| Compound | Space group | Theory | Result | experimental value |
|---|---|---|---|---|
| CuSi2AsP2 | Cc | HSE06 | theoretical minimum direct band gap 1.16 eV | - |
| Lu2(CN2)3 | R32, #155 | HSE06 | theoretical minimum direct band gap 5.00 eV | - |
| Ca2(CN2)F2 | C2/m, #12 | HSE06 | theoretical minimum direct band gap 5.49 eV; ρ 2.30 g/cc; formation energy ΔEcp relative to the most competing phases 61 meV per atom | - |
| rhombohedral GaF3 | - | HSE06 | theoretical minimum direct band gap 7.77 eV | band gap = 9.8 eV |